Calculations on a neutral vacant O site (site 4 of 4) in barium strontium titanium oxide Ba2SrTi3O9 (Cmm2) (supercell of 30 atoms) with hybrid DFT (HSE06) (remark: doubtful: the moment doesn't fit the electron count, so bands are partly filled on this k-mesh) yield a theoretical maximum bandgap in the neighbourhood of the Fermi energy of 2.570 eV, a theoretical energy of the lowest unoccupied state relative to the highest occupied state of 0.000 eV, a net μ_spin per cell of 1.75 μB and a largest atomic spin magnetic moment of 0.234 μB.

With DFT (r2SCAN), we obtain for a neutral La antisite on the Y site (site 1 of 2) in lanthanum yttrium arsenide LaY3As4 (Cmmm) (supercell of 32 atoms) an average outward relaxation of the first-neighbor shell around the defect of 0.067 Å and a maximum change in position of a host atom of 0.073 Å.

With DFT (r2SCAN), we obtain for Ni3Sb (Pm-3m) an average DOS within approximately ±0.2 eV of the Fermi level of 0.866 states/eV per atom and an average electron speed at the Fermi level of 2.811 10⁵ m/s.

With PET-OMAD-S (machine-learned potential), we obtain for the vanadium nitride V4N3 (I4/mmm) an E_f of -1.2 eV atom⁻¹.